Task: estimate the r²SCAN+rVV10 result for the (310) face of monoclinic SnGe2O6 (#15) (remark: perhaps lowered by a distortion).
Answer: surface formation energy 1.17 J/m2

Task: estimate the Boltzmann equation in r²SCAN result for monoclinic Pd6Ag3Sn (#10) (temperature: 300) (remark: without scattering by electrons; metallic, and in good metals electrons carry most of the heat; the lattice part leaves out scattering by electrons, so may be too high).
Answer: orientation-averaged phonon thermal conductivity at 300 K from r²SCAN Boltzmann transport calculations 3.57 W m-1 K-1, smallest principal value of the lattice thermal conductivity tensor at 300 K from the Boltzmann transport equation with r²SCAN 3.28 W m-1 K-1 and κph anisotropy ratio (max/min, 300 K, r2SCAN-BTE) 1.18

Task: estimate the r²SCAN+rVV10, from the Fermi surface result for PdTeI (P42/mmc).
Answer: average unscreened plasma frequency 4.02 eV

Task: estimate the r²SCAN+rVV10 result for tetragonal Ta3W2 (#139).
Answer: magnetic moment 0.00 μB per atom

Task: estimate the DFT-r2SCAN result for tetragonal Zn2GeS4 (#121).
Answer: lattice thermal conductivity along the most conductive direction at 300 K (BTE, r2SCAN) 16.87 W m-1 K-1

Q: What does DFT-r2SCAN give for the (150) face of orthorhombic Ta7Mo5 (#65)?
A: The surface formation energy is 3.04 J/m2.

Q: What does r²SCAN+rVV10 give for the (112) face of tetragonal La4Cu2O (#139)?
A: The WF is 3.16 eV.

Task: estimate the r²SCAN, with independent particles result for tetragonal MnFe5Al6 (#123).
Answer: film k at 193 nm 2.53, film RI at 193 nm 1.66 and layer thickness d (OD = 3, λ = 193 nm) 42 nm

Q: What does DFT-r2SCAN give for MgTe (F-43m)?
A: The electron effective mass for density of states calculations is 0.20 m₀, the DOS effective mass md* for holes is 3.52 m₀, the minimum energy separation to the next conduction band for states near the CBM is 2.76 eV, the effective electron mass mn* in the direction of lowest mass is 0.20 m₀, the electron effective mass in the heaviest direction is 0.20 m₀ and the energy of the lowest opposite-spin conduction state above the conduction band minimum is 0.00 eV.

Task: estimate the DFT-r2SCAN result for niobium indium carbide MAX phase (#194).
Answer: formation energy from the elements -0.53 eV/atom

Task: estimate the DFT-HSE06 result for orthorhombic CsAsCl4 (#57).
Answer: calculated direct band gap 4.29 eV

Q: What does DFT-HSE06 give for CoScTe (F-43m)?
A: The calculated direct band gap is 1.74 eV.

Q: What does Boltzmann equation in r²SCAN, with Li's mass set to 1 give for 2H-LiNbS2 (temperature: 300, mass of: Li, mass: 1.0)?
A: The share of κ_lat due to interband phonon tunnelling at 300 K (r2SCAN, Boltzmann equation, mass substitution on one element) is 0.00 %, the Γ_4ph/Γ_total of heat-carrying phonons at 300 K (r2SCAN, BTE, mass of one element changed) is 6.0 %, the phonon mean free path at 50% cumulative lattice thermal conductivity at 300 K (BTE, r2SCAN, one element's mass changed) is 78.4 nm, the a-axis lattice thermal conductivity κ_lat at 300 K with mass substitution on one element (r2SCAN, phonon BTE) is 36.27 W m-1 K-1, the r2SCAN lattice thermal conductivity κ_lat in the b direction at 300 K from the Boltzmann transport equation with one element's mass altered is 36.27 W m-1 K-1 and the phonon thermal conductivity in the c direction at 300 K from the BTE with r2SCAN force constants and one element assigned a different mass is 9.10 W m-1 K-1.

Q: What does DFT-HSE06 give for orthorhombic Mg2BiN (#62)?
A: The magnetic moment is 0.00 μB per atom.

Task: estimate the r²SCAN+rVV10 result for monoclinic potassium orthotungstate (#12).
Answer: formation energy from the elements -2.39 eV/atom
In the lab, K2WO4 (C2/m) shows a formation enthalpy of -1581.6 kJ/mol (monoclinic, 298 K).

Q: What does DFT-r2SCAN give for the (12-32) face of rhombohedral Sr4PtO6 (#167)?
A: The surface formation energy is 1.19 J/m2.